Simulation summary

the CoCu₂Al(0 1 0) surface [C2/m] (5.4 Å thick layer) was studied in HSE06, where its workfunction equals 4.05 eV.

Within LDA, a neutral La vacancy in CaLa2Cu4Si4 [Immm] (33-atom cell, from the pure elements) (remark: doubtful: it includes the strain energy of another functional's geometry) is found to have a formation energy E_f of 4.88 eV.